First-principles data

HSE06 hybrid DFT predicts that orthorhombic NaAu3O2 (sodium gold oxide) (Ibam, no. 72) has a V/N of 16 Å³/atom. r2SCAN+rVV10 gives monoclinic Cs3SrBr5 (cesium strontium bromide) (C2/c, no. 15) (temperature: 200) a τ_4ph⁻¹/τ_tot⁻¹ for heat-carrying modes (r2SCAN-BTE, T = 200 K) of 13 % and a phonon MFP at 50% of cumulative κL at 200 K from the Boltzmann transport equation with r2SCAN of 10.8 nm. r2SCAN meta-GGA gives hexagonal BiOF (P-62m, no. 189) a magnetic moment of 0.0 μ_B/atom. GGA-PBE gives tetragonal Nd2Au2Bi intermetallic (P4/mbm, no. 127) a mass per unit volume of 11.05 g/cc, a decomposition energy ΔEd (compound minus competing phases) of 50 meV atom⁻¹ and an electronic DOS g(EF) of 0.59 per eV per atom. r2SCAN meta-GGA predicts that tetragonal Na3NbO8 (I-42m, no. 121) has a magnetic moment of 0.0 μ_B/atom. HSE06 hybrid DFT predicts that rhombohedral Tl4CaO3 (thallium calcium oxide) (R3m, no. 160) has a calculated bandgap of 1.4 eV. r2SCAN meta-GGA predicts that cubic NiMoF6 (nickel molybdenum fluoride) (Fm-3m, no. 225) has an E_f of -2.5 eV per atom. r2SCAN meta-GGA gives Heusler Pd2MgSb an E_f of -0.6 eV per atom.